Simulation summary

crystal, symmetry, case, theory, surface energy [J/m2]
LaCs2F5, "Pnma, #62", (001)-oriented surface, r2SCAN, 0.26